{"compound": "Sc₃Pt₂Zn", "space_group": "P4/mmm", "method": "r²SCAN+SOC", "volume [Å3/atom]": 17.8}
{"compound": "Ba₂HfSe₄", "space_group": "I4/mmm", "system": "under biaxial strain of +1% in the (001) plane", "method": "HSE", "out-of-plane strain ε⊥ for the (001) orientation [%]": -0.559}
{"compound": "Cu₂AlGaSTe₃", "space_group": "P1", "method": "DFT-LDA", "remark": "doubtful: it includes the strain energy of another functional's geometry", "mixing energy relative to Cu₂Al₂STe₃ and Cu₂Ga₂STe₃ in the C2 structure [meV/atom]": 0.515}
{"compound": "Hf₂CdC", "space_group": "R3̄m", "method": "PET-OMat-S (machine-learned potential)", "remark": "without LO-TO splitting", "maximum zone-center phonon frequency (no LO-TO splitting) [cm⁻¹]": 595}